At the r2SCAN+rVV10 level, the reaction HfCp(NMe2)3 → C11H22HfN3* + H* (by C-H scission; HfCp(NMe2)3 = (cyclopentadienyl)tris(dimethylamido)hafnium) at a full inhibitor layer of isopropanol (bound by iPrOH → C3H7O* + ½ H2; 3.8 per nm²), less one molecule per cell, on bare Ru(0001) (1.57 nm² cell) (remark: not checked against measurements; the inhibitors move aside, over an unknown barrier) shows a final-state energy with products adsorbed, relative to reactants at infinite separation of -1.65 eV.
At the optB88-vdW//rev-vdW-DF2 level, the reaction Mo(CH2CHCH2)Cp(CO)2* + O* → Mo(CH2CHCH2)Cp(CO)* + CO2* on Mo(321) (remark: this method puts whole depositions too far uphill) shows a Δ_rE for separately adsorbed species of 0.45 eV.